DFT results

* MgTiCuGa (space group Pmmm): PBEsol ρ 5.589 g/cm3, average nearest-neighbor distance ⟨d_NN⟩ 2.676 Å, unit-cell edge length a 3.429 Å, lattice parameter b 4.111 Å, c 4.331 Å, ⟨d⟩ from the Cu site to its 12 NNs 2.808 Å